First-principles data

Calculations on Pd4Co4Si3Ge in I4mm (on the lattice of Pd4Pt4Si3Ge) with HISS yield a DOS within ~0.4 eV of E$_{F}$ of 0.344 states/eV per atom, a spin polarization P close to the Fermi level of -9.75 % and a highest spin magnetic moment among all atomic sites of 1.702 μB.
Calculations on Mo$_{2}$V$_{2}$STe$_{7}$ in P3m1 (+1% uniaxial strain along [0001], other dimensions held) with rev-vdW-DF2 yield a DOS within ~0.4 eV of E$_{F}$ of 0.496 states/eV per atom, a spin polarization P close to the Fermi level of -9.23 %, a highest spin magnetic moment among all atomic sites of 0.819 μB, an energy relative to the unstrained structure of 0.248 meV per atom and a tension-positive uniaxial stress of 0.376 GPa.
Calculations on Ti$_{4}$MoWSe$_{2}$Te$_{10}$ in Cm (-3% uniaxial strain along [010]) with MGGAC yield a DOS within ~0.4 eV of E$_{F}$ of 0.643 states/eV per atom.
Calculations on W$_{3}$VS$_{6}$Se$_{2}$ in P3m1 (at 2 GPa) with r²SCAN+D3(BJ) yield a DOS within ~0.4 eV of E$_{F}$ of 0.090 states/eV per atom, a spin polarization P close to the Fermi level of -50.52 % and a highest spin magnetic moment among all atomic sites of 0.855 μB.
With r2SCAN, we obtain for Zr$_{2}$MnIr$_{2}$CuAl$_{2}$ in Fmm2 a DOS within ~0.4 eV of E$_{F}$ of 0.419 states/eV per atom and a total energy with respect to the P$\bar{4}$m2 configuration with 100% unlike-atom pairs of 52.79 meV per atom.
Calculations on Y$_{5}$Ge$_{3}$ in P6$_{3}$/mcm (at 6 GPa) with LDA yield a DOS within ~0.4 eV of E$_{F}$ of 0.630 states/eV per atom.
With LDA, we obtain for TaVO$_{4}$ in Pmc2$_{1}$ a DOS within ~0.4 eV of E$_{F}$ of 0.524 states/eV per atom, a spin polarization P close to the Fermi level of 88.07 % and a highest spin magnetic moment among all atomic sites of 1.697 μB.
With LDA, we obtain for titanium(IV) selenide in Pa$\bar{3}$ a DOS within ~0.4 eV of E$_{F}$ of 0.970 states/eV per atom, a Voigt–Reuss–Hill shear modulus of 34.18 GPa, a Young's modulus (Voigt–Reuss–Hill average) of 92.18 GPa, a Voigt-Reuss-Hill Poisson ratio ν$_{VRH}$ of 0.348, a v$_{L}$ (polycrystal) of 5.099 km s⁻¹ and a S-wave velocity of the polycrystalline material of 2.460 km s⁻¹.
With PBEsol, we obtain for PuGe$_{3}$ in Pm$\bar{3}$m (remark: not the ground state) a DOS within ~0.4 eV of E$_{F}$ of 1.272 states/eV per atom and a highest spin magnetic moment among all atomic sites of 4.636 μB.
Calculations on SrPtAl$_{2}$ in P2$_{1}$/m (on the lattice of SrFeAl2) with HSE06 yield a DOS within ~0.4 eV of E$_{F}$ of 0.402 states/eV per atom.
With LDA, we obtain for C$_{26}$H$_{12}$Br$_{4}$GaS$_{14}$ in P2$_{1}$/m (-0.8% biaxial strain in the (001) plane) a DOS within ~0.4 eV of E$_{F}$ of 0.054 states/eV per atom.
With r²SCAN+D3(BJ), we obtain for VMo$_{3}$S$_{7}$Se in Cm (-1% uniaxial strain along [001]) a DOS within ~0.4 eV of E$_{F}$ of 0.288 states/eV per atom, an energy relative to the unstrained structure of 1.152 meV per atom and a tension-positive uniaxial stress of -2.061 GPa.
With HSE06, we obtain for C9Si7 in P3m1 a DOS within ~0.4 eV of E$_{F}$ of 0.117 states/eV per atom.
Calculations on Zr3PtPdNiAl3 in P-62c with LDA yield a DOS within ~0.4 eV of E$_{F}$ of 0.504 states/eV per atom.
Calculations on Ag$_{2}$ZnAsSeS$_{3}$ in Cc with WC yield a DOS within ~0.4 eV of E$_{F}$ of 0.336 states/eV per atom.
With r2SCAN, we obtain for PdTeSe in P$\bar{3}$m1 a DOS within ~0.4 eV of E$_{F}$ of 0.430 states/eV per atom.
Calculations on HfTi$_{2}$Zn$_{2}$Al$_{2}$ in Cm (Cm order with 70% unlike pairs) with PBEsol yield a DOS within ~0.4 eV of E$_{F}$ of 0.737 states/eV per atom, a frequency of the highest optical mode at Γ in the computed cell of 309.1 cm-1 and a ΔE vs. Cmmm order of 0.255 meV per atom.
Calculations on V$_{4}$O$_{9}$ in Pnma (+0.5% uniaxial strain along [010]) with LDA yield a DOS within ~0.4 eV of E$_{F}$ of 0.303 states/eV per atom, a spin polarization P close to the Fermi level of 37.30 % and a highest spin magnetic moment among all atomic sites of 0.946 μB.
Calculations on MgMnCoPt in P$\bar{4}$2m (-1% biaxial strain in the (100) plane) with HSE06 yield a DOS within ~0.4 eV of E$_{F}$ of 0.384 states/eV per atom and a highest spin magnetic moment among all atomic sites of 4.260 μB.
Calculations on Ag$_{3}$Mn$_{3}$VS$_{8}$ in R$\bar{3}$m (+1.5% biaxial strain in the (0001) plane) with HISS yield a DOS within ~0.4 eV of E$_{F}$ of 0.140 states/eV per atom, a spin polarization P close to the Fermi level of 99.86 %, a highest spin magnetic moment among all atomic sites of 4.294 μB, an energy relative to the unstrained structure of 2.428 meV per atom and an average of the two in-plane principal stresses (tension taken as positive) of 1.334 GPa.
With r2SCAN, we obtain for Au$_{8}$Ba$_{2}$Bi$_{3}$P in Pm a DOS within ~0.4 eV of E$_{F}$ of 0.266 states/eV per atom.
With r²SCAN+rVV10, we obtain for TaMo3Te8 in Imm2 a DOS within ~0.4 eV of E$_{F}$ of 0.344 states/eV per atom.
Calculations on Mg$_{2}$CdSnSe$_{4}$ in Fmmm with HSE06 yield a DOS within ~0.4 eV of E$_{F}$ of 0.053 states/eV per atom.
Calculations on Cu$_{3}$Te$_{6}$BrCl$_{2}$ in P1 (on the lattice of Au3Te6BrCl2) with r2SCAN yield a DOS within ~0.4 eV of E$_{F}$ of 0.252 states/eV per atom.